Simulation summary

Crystal  Symmetry  Method  Permittivity at 633 nm (ε1)  Permittivity at 633 nm (ε2)
Sc2TiZnO  P4/mmm, No. 123  DFT (r2SCAN)  1.7  24
GdCu2Si2  I4/mmm, No. 139  DFT (r2SCAN)  2.3  18